Co6 Ni1 Ti5 (Immm, No. 71) was studied in PBEsol, where its theoretical bandgap energy equals 0.00 eV. La3AgN3 (P4/mmm) was studied in MACE-MPA-0 (machine-learned potential), where its polycrystalline shear modulus in the Voigt-Reuss-Hill approximation equals 47.41 GPa, its Hill Young's modulus E_H equals 122.0 GPa, its C11 equals 158.9 GPa, its C12 equals 55.25 GPa, its C13 equals 60.45 GPa and its C33 equals 189.3 GPa. Within HSE06, C6 Pb3 Si1 (R3m, No. 160) is found to have a N(E) within ~0.2 eV of E_F of 0.206 states/eV per atom. Nb1 S4 Sn1 (Pmmn, No. 59) was studied in LDA, where its ΔH_f equals -0.80 eV atom⁻¹. O6 Pb1 Sn2 Sr1 (I-42m, No. 121) ((100) plane strained biaxially by -1.5%) was studied in WC, where its hole effective mass (harmonic mean over directions) equals 1.441 mₑ. Ru7Pt (Fmm2) was studied in r2SCAN, where its first-shell Ru bond distance (max.) equals 2.735 Å. Within HISS, C1 N2 Ti9 Zn3 (P-3m1, No. 164) is found to have a theoretical bandgap energy of 0.00 eV. Within PBEsol, Ge3 P4 Pd1 (I-42m, No. 121) is found to have a volume per atom of 20.0 Å^3/atom.